Calculated properties

formula	space group	system	theory	remark	result
FrNi2Se3	R-3m	-	r2SCAN + spin-orbit coupling	-	valence-band spin splitting 0.00 meV; linear-in-k valence-band spin-splitting parameter 0.00 eV Å; conduction-band spin splitting 0.00 meV; conduction-band spin-splitting constant α 0.00 eV Å
LiBaPuO5	C2/c	-	r2SCAN+U	-	largest sphere-integrated spin magnetic moment 1.15 Bohr magnetons; mean spin-splitting energy over the uppermost 1 eV of the occupied bands 0.027 eV; splitting between spin-up and spin-down bands averaged over the bottom 1 eV of empty states 0.012 eV; energy of the most stable non-altermagnetic spin configuration with respect to the most stable altermagnetic one -0.1 meV per magnetic atom
Ba3Br2Si	C2/m	-	r2SCAN+rVV10	-	density of states effective mass for electrons 0.98 m0; NC (300 K) 2.4e+19 per cm³; ΔE to next CB 0.33 eV; hole effective mass 2.2 m0; hole DOS effective mass 3.4 m0; hole effective density of states (Nv) at 300 K 1.6e+20 per cm³
IrPt2Sc4	R-3m	recoil-free γ-ray resonance absorption by iridium-193	r²SCAN	-	Ir isomer shift relative to Ir metal 1.34 mm/s
Be2CeH8Na	R-3	-	r2SCAN shifted to the HSE06 gap	-	photon energy at which the direct absorption coefficient reaches 1 μm⁻¹ 3.42 eV; calculated optical absorption onset relative to Eg 0.00 eV; photon energy at which the direct absorption coefficient reaches 10 μm⁻¹ 6.19 eV; α at 589 nm (direct transitions only) 0.00 per μm; theoretical maximum power conversion efficiency of a 0.5 μm thick solar cell from direct absorption 0.8 %
BiGaSe3	Ama2	-	GW (G₀W₀@r2SCAN)	-	calculated min. direct gap 2.25 eV; spectral weight of the quasiparticle peak at the VBM 0.76; Z(CBM) 0.78; calculated fundamental gap including spin–orbit effects 1.84 eV; calculated smallest direct gap including spin–orbit coupling (SOC) 1.92 eV
Co2Zr13	P-1	-	r²SCAN	-	elastic modulus c45 6.9 GPa; elastic modulus c46 -4.2 GPa; elastic modulus c56 -1.6 GPa
C10H8CdN2O2S2	P21/c	-	r2SCAN+rVV10	-	average partial charge on nitrogen by Bader partitioning -0.74 e; average partial charge on hydrogen by Bader partitioning 0.10 e; average partial charge on cadmium by Bader partitioning 1.17 e; average partial charge on carbon by Bader partitioning 0.12 e; average partial charge on oxygen by Bader partitioning -0.70 e; average partial charge on sulfur by Bader partitioning -0.15 e
Y2Cu4InGa3	P-4m2	-	r²SCAN	metallic, and in good metals electrons carry most of the heat	B/G ratio 2.49; compressional wave velocity 4.64 km s⁻¹; transverse sound velocity 2.37 km s⁻¹; average speed of sound 2.66 km s⁻¹; Debye temperature TD 305 K; minimal lattice thermal conductivity (k_min) 0.77 W/m-K
CoBr3	C2/m	-	r2SCAN+U+rVV10	-	Vzz(Co) 9.21 ×10²¹ V/m²; EFG asymmetry (Co) 0.18; absolute value of the nuclear quadrupole coupling constant of cobalt 93.6 MHz; highest pure quadrupole resonance frequency of cobalt 20.0 MHz
Cu3Si	I4/mmm	-	r²SCAN	-	reflectivity for light of wavelength 450 nm 50 %; reflectivity for light of wavelength 550 nm 69 %; reflectivity for light of wavelength 633 nm 70 %; reflectivity for light of wavelength 650 nm 70 %
K3Nd2HoO6	C2/m	-	r2SCAN shifted to the HSE06 gap	-	n(0) 1.83; clamped-ion dielectric permittivity ε(∞) 3.34; n(589 nm) 1.86; optical anisotropy Δn in the long-wavelength limit 0.085; birefringence value (Δn) at λ = 589 nm 0.092; νd 38
AuNiSn2	P-3m1	-	r²SCAN	-	total DOS at the Fermi energy calculated with SOC 0.47 per eV per atom
YSc3	P63/mmc	-	r²SCAN	-	net magnetic moment μ 0.7 μ_B/atom
FePd14Ti	P4/mmm	-	r²SCAN	-	ρλ along the worst axis 14.1 ×10⁻¹⁶ Ω m²; spin polarisation of the current 4 %
CdK3O9Pu2	P-3m1	-	r²SCAN	-	electron effective mass in the ab plane 4.0 m0; electron effective mass me* along the c direction 24 m0